Calculated properties

We ran r²SCAN on orthorhombic Ti3Pt4Al (Pmma, #51) and found that its Ti 3d orbital occupancy per atom is 2.8, its DOS-weighted average of E − EF over occupied Ti 3d states is -2.43 eV, its Pt 5d orbital occupancy per atom is 8.9, its DOS-weighted average of E − EF over occupied Pt 5d states is -4.35 eV, its Al 3p orbital occupancy per atom is 2.5 and its DOS-weighted average of E − EF over occupied Al 3p states is -4.30 eV.
We ran r2SCAN+rVV10 on AgSbSe2 (C2/c) and found that its Ag 4d orbital occupancy per atom is 9.8, its centroid of the occupied Ag 4d PDOS (E_VBM = 0) is -3.87 eV, its Sb 5s orbital occupancy per atom is 1.9, its centroid of the occupied Sb 5s PDOS (E_VBM = 0) is -8.74 eV, its Sb 5p orbital occupancy per atom is 2.5 and its Se 4p orbital occupancy per atom is 4.6.
We ran r2SCAN+U on orthorhombic K2PuF6 (Immm, #71) and found that its F 2p orbital occupancy per atom is 5.6 and its centroid of the occupied F 2p PDOS (E_VBM = 0) is -2.49 eV.
We ran r²SCAN on Pd8Ga2Si (C2/m) and found that its Si 3p orbital occupancy per atom is 2.6 and its DOS-weighted average of E − EF over occupied Si 3p states is -4.38 eV.
We ran r²SCAN on PdPt6Sb2 (Immm) and found that its Pd 4d orbital occupancy per atom is 9.3, its DOS-weighted average of E − EF over occupied Pd 4d states is -2.44 eV, its Pt 5d orbital occupancy per atom is 9.1, its DOS-weighted average of E − EF over occupied Pt 5d states is -3.28 eV, its Sb 5s orbital occupancy per atom is 1.6 and its DOS-weighted average of E − EF over occupied Sb 5s states is -10.48 eV.
We ran r²SCAN on CmTeF (P4/nmm) and found that its Te 5p orbital occupancy per atom is 4.4, its centroid of the occupied Te 5p PDOS (E_VBM = 0) is -2.11 eV, its F 2p orbital occupancy per atom is 5.5 and its centroid of the occupied F 2p PDOS (E_VBM = 0) is -6.73 eV.
When monoclinic Ta2NiSe7 (C2/m, #12) is calculated with r2SCAN+rVV10, the Ni 3d orbital occupancy per atom is 8.7, the DOS-weighted average of E − EF over occupied Ni 3d states is -2.51 eV, the Ta 5d orbital occupancy per atom is 3.8, the Se 4p orbital occupancy per atom is 4.3 and the DOS-weighted average of E − EF over occupied Se 4p states is -3.47 eV.
When rhombohedral CaLa2Cu2Al7 (R-3m, #166) is calculated with r²SCAN, the Al 3p orbital occupancy per atom is 2.3 and the DOS-weighted average of E − EF over occupied Al 3p states is -2.92 eV.
We ran r²SCAN on MgWPt6 (P4/mmm) and found that its W 5d orbital occupancy per atom is 4.7, its DOS-weighted average of E − EF over occupied W 5d states is -4.28 eV, its Pt 5d orbital occupancy per atom is 9.0 and its DOS-weighted average of E − EF over occupied Pt 5d states is -3.93 eV.
We ran r²SCAN on TlBi(SO4)2 (R-3) and found that its Bi 6p orbital occupancy per atom is 1.1, its centroid of the occupied Bi 6p PDOS (E_VBM = 0) is -5.46 eV, its S 3p orbital occupancy per atom is 1.2, its centroid of the occupied S 3p PDOS (E_VBM = 0) is -6.27 eV, its O 2p orbital occupancy per atom is 4.9 and its centroid of the occupied O 2p PDOS (E_VBM = 0) is -3.09 eV.
We ran r2SCAN+rVV10 on triclinic C26H48Cl2P2Pd (P1, #1) and found that its Cl 3p orbital occupancy per atom is 5.6 and its centroid of the occupied Cl 3p PDOS (E_VBM = 0) is -1.10 eV.
We ran r²SCAN on hexagonal Y3Pt2AuIn3 (P-62m, #189) and found that its In 5s orbital occupancy per atom is 1.2, its DOS-weighted average of E − EF over occupied In 5s states is -5.93 eV, its In 5p orbital occupancy per atom is 2.3 and its DOS-weighted average of E − EF over occupied In 5p states is -2.65 eV.